rhombohedral RbCuF₆ (R3̄)
functional: r2SCAN
formation energy: -1.6 eV atom⁻¹

NbSe2Cl2, sheet, +2% uniaxial strain in its plane, at right angles to a shortest lattice vector
functional: r2SCAN
E(ε) − E(0): 2.331 meV per atom
uniaxial stress (tension positive): 1.107 N/m

BaCaHgP2 (P1), P1 order with 57% unlike pairs
functional: HSE06
theoretical band-gap energy: 1.0 eV

orthorhombic KAg₃ZrSe₂S₂ (Cmm2), +2% biaxial strain in the (001) plane
functional: AM05
direction-averaged hole mass mh (harmonic mean): 0.929 m₀